{"compound": "bare Mo(110)", "system": "surface Mo atom (bonded to 10 Mo, and to Co of the adsorbate; 0.1 Å above the adsorbate-free surface's top heavy atom) beside the adsorbed product of the step CoCp(CO)2 → Co(C5H5)(CO)* + CO*, coverage 0.89 per nm²", "method": "r2SCAN ΔSCF on r2SCAN+rVV10 geometries", "remark": "its lab check passed, but had no case like this; the product may have lower forms", "core-level Mo 3d5/2 binding energy (from the Fermi level, calibrated to one measured line) [eV]": 227.91, "core-level Mo 3d5/2 binding-energy shift (relative to the substrate's own line) [eV]": 0.01, "initial-state part of the Mo 3d5/2 shift (relative to the substrate's own line) [eV]": 0.09, "final-state (screening) part of the Mo 3d5/2 shift (relative to the substrate's own line) [eV]": -0.08}